Al1 In2 N1 P2 (space group I$\bar{4}$m2, #119) by HISS → cell volume per atom 19.8 Å3/atom
Al3 As1 P2 (space group Pmn2$_{1}$, #31) by DFT (LDA) → polycrystalline longitudinal sound velocity 7.091 km s⁻¹, polycrystalline shear wave velocity 3.952 km s⁻¹, Debye temperature from elastic wave velocities 476.3 K